DFT results

At the r2SCAN level, orthorhombic Ba3LuSb2O9 [Immm, no. 71] shows a mean atomic volume of 14.8 Å3/atom.

According to r2SCAN+U, Li3Ni5FeO9 [C2/m] (remark: the magnetic order is undecided) has a highest magnetic moment on any atom of 3.93 μ_B, a J_s of 0.67 T, an abs(P(E_F)) of 100 % and a FM stabilisation energy against the most favourable competing order of -14 meV per magnetic atom.

According to r2SCAN+rVV10, monoclinic Rb2Be2O3 [C2/c, no. 15] has a theoretical band gap of 3.44 eV.

According to r2SCAN+rVV10, monoclinic Sn3O4 [C2/m, no. 12] has a lowest zone-centre optical mode frequency of 82 1/cm and a maximum zone-center phonon frequency with LO-TO splitting of 713 1/cm.

At the r2SCAN level, orthorhombic BaSr2UN4 [Fmm2, no. 42] shows a mass per unit volume of 6.75 g/cm^3, an energy above the convex hull of competing phases of 19 meV per atom and an E_coh of 4.99 eV per atom.

According to Boltzmann equation in r2SCAN+rVV10, Na2CdCl4 [Pbam] (temperature: 300) has a directionally averaged lattice thermal conductivity κ_L at 300 K from the r2SCAN phonon BTE of 1.12 W m⁻¹ K⁻¹.

At the a calculation of effective masses (r2SCAN on HSE06+D3's structure, without spin-orbit coupling) level, orthorhombic HfSnTe4 [Cmc21, no. 36] shows an average hole effective mass of 0.44 m_e, an electron density-of-states effective mass of 0.71 m_e, an electron effective mass in the lightest direction of 0.31 m_e, a heaviest principal electron mass of 0.60 m_e, a vertical energy gap from the conduction band edge to the next band up of 0.48 eV and a m*_DOS,h of 0.68 m_e.

At the r2SCAN level, trigonal Ta2BCl2 [P-3m1, no. 164] shows a mass per unit volume of 8.25 g/cm^3, an energy above the convex hull of competing phases of 52 meV per atom, an E_coh of 6.11 eV per atom and an electronic density of states at the Fermi level N(E_F) of 0.18 per eV per atom.

At the r2SCAN+rVV10 level, orthorhombic CaBr2·H2O [Imm2, no. 44] shows an E_form of -1.71 eV per atom.

At the phonons alone in PBEsol, at 300 K level, tetragonal LiBaPb3 [I4mm, no. 107] shows an electronic mean free path ℓ at T = 300 K of 6.6 nm.

At the a learned potential, which relaxed it where DFT didn't level, rhombohedral LaZrP2 [R-3m, no. 166] shows a relaxed volume (MLIP only) of 21.91 Å3/atom, a formation energy of the structure optimised solely with a machine-learnt potential of -1.608 eV per atom and an E_hull (ML potential only, no DFT relaxation) of 33 meV per atom.

At the linear response in PBEsol level, hexagonal LiCu2Sn [P63/mmc, no. 194] shows a λ_ep of 0.23.